First-principles data

compound  symmetry  system  measured  functional  band gap in PBEsol [eV]
Na3Pt  P63/mmc, hexagonal  compare: elements  -  GGA-PBEsol  0.00
L10 NiPt  -  compare: elements  Pt0.5Ni0.5 (alloy, disordered fcc, Fm-3m): band gap = 0 eV (a metal, no gap)  GGA-PBEsol  0.00